{"compound": "CuAu5", "space_group": "Cmmm", "method": "LDA", "average DOS within approximately ±0.2 eV of the Fermi level [states/eV per atom]": 0.271}
{"compound": "orthorhombic WZr2TiN2", "space_group": "Amm2", "method": "AM05", "remark": "doubtful: it includes the strain energy of another functional's geometry", "formation energy [eV atom⁻¹]": -1.07}